First-principles data

Compound & Symmetry & Theory & Smallest direct gap of the r2SCAN band structure underlying the model [eV] \\
\hline
Nb3As2Se5 & I-43m & r²SCAN & 1.35 \\